Relaxed structures from a DFT study of Cl on C's site next to Si on C's site in SiC (P63mc); 4H polytype

They can include metastable forms, forms that only their symmetry keeps from distorting, and reference structures, such as a clean host or a free molecule. Many lattices were held, and may come from another functional. Learned potentials proposed many of the starting structures, and made any amorphous part.

A supercell with the defect (46 C, 1 Cl and 49 Si atoms, charge +2, net moment 1 μB), relaxed in r2SCAN:
96
Lattice="9.2337 5.3311 0 -9.2337 5.3311 0 0 5.3311 10.0772" pbc="T T T"
Si 1.545 2.669 0.014
Si -6.125 5.318 0.008
Si 3.027 5.312 0.044
Si -3.09 5.367 0.003
Si 0.011 5.37 0.004
Si -4.665 7.963 0.036
Si -1.529 7.974 0.028
Si 1.567 7.97 0.007
Si 4.598 8.01 0.031
Si -1.533 3.016 0.117
Si 0.309 10.491 0.127
Si 5.659 5.041 0.19
C -1.537 2.67 1.9
C 1.539 2.662 1.891
C -6.164 5.33 1.884
C -3.079 5.336 1.89
C 0.011 5.34 1.882
C 3.052 5.332 1.919
C 6.154 5.334 1.929
C -4.642 7.979 1.906
C -1.524 7.999 1.892
C 1.545 7.995 1.892
C 4.615 7.994 1.893
C 0.02 10.656 1.915
Si 0.018 1.784 2.528
Si -4.636 4.435 2.496
Si 1.538 4.439 2.528
Si 4.585 4.427 2.532
Si -1.517 4.464 2.508
Si -6.16 7.095 2.539
Si -3.086 7.134 2.491
Si 0.012 7.11 2.521
Si 3.074 7.101 2.534
Si 6.144 7.115 2.528
Si -1.537 9.771 2.516
Si 1.569 9.753 2.554
C -1.497 4.426 4.365
C 1.556 4.429 4.407
C -6.158 7.103 4.425
C 0.008 7.11 4.411
C 3.08 7.106 4.419
C 6.158 7.113 4.414
C -3.074 7.158 4.358
C -4.618 9.773 4.421
C -1.532 9.798 4.395
C 1.543 9.769 4.426
C 4.584 9.756 4.361
C 0.005 12.439 4.408
Si -3.078 5.339 4.774
Si 0.036 5.321 4.983
Si 3.085 5.331 5.034
Si -7.692 7.994 5.041
Si -4.624 8.005 5.033
Si -1.531 8.032 4.975
Si 1.55 7.996 5.041
Si 4.617 7.993 5.036
Si 7.699 7.989 5.031
Si -3.081 10.667 5.031
Si 0.006 10.669 5.031
Si 3.077 10.665 5.042
C 0.113 5.319 6.894
C 4.582 7.934 6.928
C 1.547 8 6.932
C -4.653 8.066 6.929
C -1.491 8.106 6.89
Si 6.105 10.634 6.933
C -6.152 10.662 6.918
C -3.073 10.661 6.923
C 0.005 10.67 6.914
C 3.008 10.662 6.931
C -1.496 13.264 6.925
C 1.538 13.333 6.928
Si -1.314 6.355 7.23
Si 1.601 6.233 7.543
Si -3.089 8.9 7.544
Si 0.044 8.936 7.539
Si -4.631 11.514 7.549
Si -1.521 11.514 7.55
Si 0.007 14.204 7.547
Si 6.162 8.616 7.641
Si -6.18 8.923 7.553
Si 3.079 8.887 7.565
Si 1.502 11.56 7.551
Si 4.385 11.693 7.643
C 1.57 6.225 9.445
C -3.095 8.899 9.447
C 0.023 8.917 9.445
C -4.629 11.536 9.448
C 1.525 11.555 9.445
C 0.005 14.2 9.449
Cl -1.521 6.23 9.485
C 6.145 8.776 9.502
C -6.16 8.889 9.453
C 3.06 8.879 9.453
C -1.539 11.548 9.451
C 4.519 11.592 9.502

A supercell with the defect (46 C, 1 Cl and 49 Si atoms, charge +2, net moment 1 μB), relaxed in HSE06:
96
Lattice="9.2337 5.3311 0 -9.2337 5.3311 0 0 5.3311 10.0772" pbc="T T T"
Si 1.546 2.67 0.014
Si -6.126 5.317 0.007
Si 3.022 5.314 0.043
Si -3.089 5.366 0.003
Si 0.011 5.37 0.004
Si -4.666 7.958 0.035
Si -1.529 7.974 0.029
Si 1.567 7.971 0.007
Si 4.598 8.01 0.031
Si -1.532 3.024 0.119
Si 0.314 10.489 0.129
Si 5.673 5.049 0.181
C -1.537 2.67 1.901
C 1.539 2.662 1.891
C -6.165 5.331 1.883
C -3.08 5.336 1.892
C 0.011 5.34 1.882
C 3.054 5.331 1.917
C 6.15 5.332 1.926
C -4.643 7.982 1.904
C -1.524 7.999 1.893
C 1.544 7.995 1.892
C 4.614 7.994 1.893
C 0.019 10.656 1.916
Si 0.017 1.783 2.528
Si -4.637 4.435 2.495
Si 1.539 4.439 2.527
Si 4.584 4.427 2.537
Si -1.517 4.464 2.508
Si -6.161 7.095 2.538
Si -3.086 7.135 2.49
Si 0.013 7.109 2.522
Si 3.074 7.1 2.533
Si 6.144 7.114 2.528
Si -1.538 9.772 2.515
Si 1.569 9.753 2.554
C -1.497 4.426 4.366
C 1.557 4.429 4.407
C -6.158 7.102 4.425
C 0.008 7.109 4.412
C 3.08 7.105 4.419
C 6.158 7.112 4.413
C -3.075 7.158 4.358
C -4.619 9.772 4.423
C -1.532 9.798 4.394
C 1.543 9.769 4.427
C 4.583 9.755 4.36
C 0.005 12.439 4.409
Si -3.079 5.338 4.769
Si 0.036 5.321 4.983
Si 3.084 5.331 5.034
Si -7.692 7.993 5.04
Si -4.624 8.003 5.034
Si -1.531 8.033 4.975
Si 1.55 7.996 5.041
Si 4.617 7.993 5.035
Si 7.699 7.989 5.031
Si -3.081 10.666 5.031
Si 0.006 10.669 5.03
Si 3.077 10.664 5.042
C 0.115 5.319 6.894
C 4.582 7.933 6.929
C 1.548 8.001 6.933
C -4.653 8.066 6.93
C -1.491 8.108 6.891
Si 6.103 10.633 6.932
C -6.152 10.662 6.918
C -3.073 10.661 6.923
C 0.005 10.67 6.914
C 3.007 10.662 6.931
C -1.496 13.263 6.926
C 1.538 13.333 6.928
Si -1.312 6.356 7.227
Si 1.602 6.234 7.543
Si -3.089 8.9 7.544
Si 0.045 8.937 7.54
Si -4.631 11.513 7.548
Si 0.007 14.204 7.547
Si 6.161 8.612 7.643
Si -6.181 8.923 7.553
Si 3.08 8.888 7.566
Si -1.521 11.513 7.55
Si 1.501 11.561 7.55
Si 4.382 11.694 7.645
C 1.572 6.226 9.445
C -3.097 8.899 9.448
C 0.025 8.918 9.444
C -4.628 11.535 9.447
C 1.524 11.556 9.445
C 0.005 14.199 9.449
Cl -1.516 6.234 9.484
C 6.142 8.776 9.505
C -6.161 8.888 9.452
C 3.063 8.881 9.455
C -1.539 11.548 9.451
C 4.519 11.59 9.505

A supercell with the defect (46 C, 1 Cl and 49 Si atoms, charge +2, net moment 1 μB), relaxed in PBEsol:
96
Lattice="9.2337 5.3311 0 -9.2337 5.3311 0 0 5.3311 10.0772" pbc="T T T"
Si 1.546 2.669 0.014
Si -6.129 5.315 0.008
Si 3.013 5.315 0.041
Si -3.087 5.361 0.007
Si 0.008 5.366 0.006
Si -4.668 7.951 0.032
Si -1.527 7.969 0.031
Si 1.564 7.975 0.009
Si 4.596 8.012 0.033
Si -1.533 3.075 0.138
Si 5.771 5.102 0.132
Si 0.342 10.469 0.144
C -1.541 2.662 1.911
C 1.536 2.661 1.892
C -6.165 5.333 1.884
C -3.084 5.338 1.897
C 0.014 5.34 1.884
C 3.06 5.327 1.913
C 6.142 5.326 1.911
C -4.645 7.989 1.9
C -1.523 7.996 1.895
C 1.543 7.993 1.894
C 4.612 7.994 1.895
C 0.014 10.656 1.925
Si 0.012 1.78 2.53
Si -4.639 4.437 2.495
Si 1.538 4.437 2.526
Si 4.583 4.426 2.544
Si -1.518 4.462 2.501
Si -6.163 7.096 2.538
Si -3.087 7.135 2.488
Si 0.013 7.107 2.526
Si 3.073 7.099 2.532
Si 6.142 7.113 2.529
Si -1.538 9.77 2.514
Si 1.567 9.754 2.551
C -1.495 4.426 4.365
C 1.558 4.429 4.407
C -6.157 7.102 4.425
C 0.007 7.11 4.416
C 3.079 7.104 4.418
C 6.157 7.11 4.413
C -3.076 7.16 4.357
C -4.616 9.773 4.423
C -1.535 9.799 4.394
C 1.544 9.768 4.426
C 4.582 9.753 4.361
C 0.006 12.44 4.411
Si -3.077 5.339 4.76
Si 0.034 5.321 4.985
Si 3.083 5.332 5.034
Si -7.692 7.993 5.041
Si -4.624 8 5.034
Si -1.533 8.032 4.978
Si 1.55 7.996 5.041
Si 4.616 7.993 5.035
Si 7.698 7.99 5.029
Si -3.079 10.667 5.034
Si 0.007 10.669 5.029
Si 3.077 10.663 5.042
C 0.115 5.314 6.896
C 4.578 7.931 6.927
C 1.548 8 6.932
C -4.654 8.066 6.928
C -1.495 8.111 6.893
Si 6.094 10.628 6.929
C -6.153 10.661 6.916
C -3.075 10.66 6.923
C 0.003 10.669 6.912
C 3.004 10.659 6.93
C -1.496 13.263 6.924
C 1.538 13.331 6.928
Si -1.318 6.353 7.228
Si 1.6 6.235 7.544
Si -3.092 8.898 7.546
Si 0.046 8.935 7.54
Si -4.632 11.511 7.548
Si 1.498 11.561 7.55
Si 0.004 14.202 7.547
Si 6.159 8.604 7.643
Si -6.184 8.922 7.553
Si 3.08 8.888 7.566
Si -1.522 11.511 7.55
Si 4.374 11.696 7.646
C 1.572 6.232 9.441
C -6.16 8.886 9.449
C -3.109 8.898 9.444
C 0.035 8.916 9.439
C -4.627 11.537 9.446
C -1.541 11.547 9.449
C 1.525 11.558 9.444
C 0 14.19 9.445
Cl -1.521 6.235 9.499
C 6.138 8.784 9.511
C 3.07 8.885 9.458
C 4.525 11.58 9.512

A supercell with the defect (46 C, 1 Cl and 49 Si atoms, charge +2, net moment 1 μB), relaxed in RPBE:
96
Lattice="9.2337 5.3311 0 -9.2337 5.3311 0 0 5.3311 10.0772" pbc="T T T"
Si 1.546 2.669 0.014
Si -6.13 5.316 0.008
Si 3.015 5.315 0.041
Si -3.087 5.36 0.007
Si 0.007 5.365 0.007
Si -4.667 7.952 0.032
Si -1.527 7.969 0.03
Si 1.564 7.975 0.009
Si 4.596 8.012 0.033
Si -1.534 3.079 0.139
Si 5.762 5.098 0.136
Si 0.343 10.468 0.144
C -1.541 2.661 1.912
C 1.536 2.661 1.892
C -6.164 5.333 1.884
C -3.084 5.338 1.897
C 0.014 5.341 1.884
C 3.059 5.327 1.913
C 6.143 5.327 1.913
C -4.644 7.988 1.9
C -1.523 7.996 1.895
C 1.543 7.992 1.894
C 4.613 7.994 1.895
C 0.014 10.656 1.924
Si 0.013 1.78 2.531
Si -4.638 4.437 2.495
Si 1.538 4.437 2.527
Si 4.583 4.426 2.543
Si -1.518 4.462 2.501
Si -6.163 7.096 2.538
Si -3.087 7.135 2.489
Si 0.013 7.107 2.526
Si 3.073 7.1 2.533
Si 6.142 7.113 2.529
Si -1.538 9.77 2.515
Si 1.567 9.754 2.551
C -1.495 4.425 4.365
C 1.557 4.429 4.407
C -6.157 7.102 4.424
C 0.007 7.11 4.416
C 3.079 7.104 4.418
C 6.156 7.11 4.413
C -3.076 7.16 4.358
C -4.617 9.773 4.422
C -1.535 9.799 4.394
C 1.544 9.768 4.426
C 4.581 9.753 4.362
C 0.006 12.44 4.411
Si -3.077 5.338 4.762
Si 0.033 5.321 4.985
Si 3.083 5.332 5.034
Si -7.692 7.993 5.04
Si -4.624 8 5.033
Si -1.533 8.032 4.978
Si 1.55 7.996 5.041
Si 4.616 7.993 5.035
Si 7.698 7.991 5.029
Si -3.079 10.667 5.033
Si 0.007 10.669 5.029
Si 3.077 10.663 5.042
C 0.115 5.314 6.896
C 4.578 7.932 6.927
C 1.548 8 6.931
C -4.653 8.066 6.927
C -1.495 8.111 6.893
Si 6.095 10.628 6.929
C -6.152 10.661 6.917
C -3.075 10.66 6.923
C 0.003 10.669 6.912
C 3.004 10.659 6.93
C -1.496 13.263 6.923
C 1.537 13.331 6.928
Si -1.319 6.352 7.227
Si 1.6 6.235 7.543
Si -3.092 8.898 7.546
Si 0.046 8.935 7.54
Si -4.631 11.512 7.549
Si 0.004 14.202 7.547
Si 6.159 8.607 7.642
Si -6.184 8.921 7.553
Si 3.08 8.888 7.566
Si -1.522 11.512 7.55
Si 1.499 11.561 7.551
Si 4.377 11.694 7.644
C 1.571 6.232 9.44
C -6.16 8.887 9.449
C -3.11 8.898 9.443
C 0.035 8.915 9.438
C -4.626 11.537 9.447
C -1.541 11.548 9.448
C 1.525 11.558 9.445
C 0 14.189 9.444
Cl -1.522 6.234 9.497
C 6.14 8.784 9.51
C 3.069 8.884 9.457
C 4.525 11.582 9.51
